Calculated properties

crystal, space group, case, method, remark, result
an extra Cd atom in organosilicate glass (SiCOH) with CH2 as a quarter of its bridges, -, "charge +1, mean over cells' lowest sites", r²SCAN, the glass is a bond-switching model, Bader charge of Cd 0.83 e; net spin moment 1 μB
Ru, P6_3/mmc, Ru-site Cd at the energy barrier top for 1/3[-12-10] shear on (10-10), r²SCAN, -, Bader charge of Cd (on the site nearest the fault plane) 0.28 e; distance from Cd to its nearest atom (on the site nearest the fault plane) 2.599 Å; Bader charge of Cd (far from the fault) 0.25 e; distance from Cd to its nearest atom (far from the fault) 2.712 Å; relaxation volume (far from the fault) 5.0 Å³
Cd interstitial in a-InGaZnO4, -, "charge +2, mean over cells", r²SCAN, a learned potential made the glass, Bader charge of Cd (at the transition state of migration) 1.25 e; net spin moment (at the transition state of migration) 0 μB; distance from Cd to its nearest atom (at the transition state of migration) 2.04 Å; strain energy of the glass (at the transition state of migration) 3.88 eV
one Cd atom on suspended graphene bearing a triple-vacancy defect, -, where it lands, r2SCAN+rVV10, -, Bader charge of Cd 0.91 e; Hirshfeld moment of Cd 0.00 μB; net spin moment 0 μB; shortest Cd-C distance 2.12 Å